Calculated properties

[RPBE//rev-vdW-DF2] Mo((CH₃)₃CN)2(N(CH₃)₂)2* → Mo((CH₃)₃CN)2(CH₃NCH₂)(N(CH₃)₂)* + H* on Mo(110) with 9.1 CO/nm² preadsorbed, 1.75 nm² cell (remark: any barrier to entering the layer is left out): ETS relative to the gas-phase reactant = 2.26 eV